r2SCAN predicts that Mg<sub>2</sub>Ru<sub>5</sub>SnSi<sub>2</sub> (space group P4/mbm) has a J<sub>s</sub> of 0.11 T and a degree of spin polarisation at the Fermi energy of -45 %.
r2SCAN+rVV10 predicts that K3Ce3NpS8 (space group R-3m) has a J<sub>s</sub> of 0.16 T.
r2SCAN+rVV10 gives Y<sub>7</sub>RuBr<sub>12</sub> (space group R-3) a J<sub>s</sub> of 0.019 T and a degree of spin polarisation at the Fermi energy of -97 %.
r2SCAN+rVV10 gives C<sub>10</sub>H<sub>8</sub>CaCuO<sub>11</sub> (space group C2/c) a J<sub>s</sub> of 0.036 T.
r2SCAN+U+rVV10 gives Na2PbVCl6 (space group R3) a J<sub>s</sub> of 0.14 T.
r2SCAN+U predicts that RbCr(C<sub>2</sub>O<sub>4</sub>)<sub>2</sub>·2H<sub>2</sub>O (space group C2/m) has a J<sub>s</sub> of 0.14 T.
r2SCAN+U+rVV10 gives TlSrFeCl<sub>5</sub> (space group C2/c) a J<sub>s</sub> of 0.19 T.
r2SCAN gives Fe<sub>7</sub>RhN<sub>2</sub> (space group Fm-3m) a J<sub>s</sub> of 2.11 T and a degree of spin polarisation at the Fermi energy of -69 %.
r2SCAN+rVV10 predicts that Y<sub>4</sub>BBr<sub>6</sub> (space group C2/c) has a J<sub>s</sub> of 0.012 T and a degree of spin polarisation at the Fermi energy of -8 %.
r2SCAN gives VNi<sub>6</sub>Zn (space group P4/mmm) a J<sub>s</sub> of 0.074 T and a degree of spin polarisation at the Fermi energy of -74 %.
r2SCAN+rVV10 gives Tl<sub>3</sub>Np<sub>3</sub>PuSe<sub>8</sub> (space group R-3m) a J<sub>s</sub> of 0.40 T and a degree of spin polarisation at the Fermi energy of 100 %.
r2SCAN gives Sc<sub>6</sub>AgTe<sub>2</sub> (space group Pnma) a J<sub>s</sub> of 0.043 T and a degree of spin polarisation at the Fermi energy of 0.0 %.
r2SCAN gives Zr3Co2Ru (space group Cmmm) a J<sub>s</sub> of 0.24 T and a degree of spin polarisation at the Fermi energy of 53 %.
r2SCAN+U+rVV10 predicts that CsCdFe<sub>2</sub>Cl<sub>8</sub> (space group P-1) has a J<sub>s</sub> of 0.33 T.
r2SCAN predicts that V<sub>2</sub>Se<sub>3</sub> (space group P-1) has a J<sub>s</sub> of 0.46 T and a degree of spin polarisation at the Fermi energy of 100 %.
r2SCAN+U gives Na<sub>9</sub>FeMo<sub>6</sub>O<sub>24</sub> (space group R-3) a J<sub>s</sub> of 0.097 T.
r2SCAN+U gives SrLa2Co3O9 (space group P-1) a J<sub>s</sub> of 0.48 T.
r2SCAN predicts that Ni2RhPd (space group Pmmm) has a J<sub>s</sub> of 0.70 T and a degree of spin polarisation at the Fermi energy of -57 %.
r2SCAN gives Ba<sub>3</sub>Mg (space group Cmcm) a J<sub>s</sub> of 0.012 T and a degree of spin polarisation at the Fermi energy of -3 %.
r2SCAN gives RbHgPd<sub>2</sub>F<sub>8</sub> (space group P-1) a J<sub>s</sub> of 0.059 T.
r2SCAN+rVV10 predicts that Ag3NpCl7 (space group Cm) has a J<sub>s</sub> of 0.12 T.
r2SCAN gives HfMnFe<sub>4</sub> (space group F-43m) a J<sub>s</sub> of 1.67 T and a degree of spin polarisation at the Fermi energy of 3 %.
r2SCAN+rVV10 gives Am2OI3 (space group C2/m) a J<sub>s</sub> of 0.79 T and a degree of spin polarisation at the Fermi energy of 100 %.
r2SCAN predicts that ScNi5P2 (space group Immm) has a J<sub>s</sub> of 0.12 T and a degree of spin polarisation at the Fermi energy of -22 %.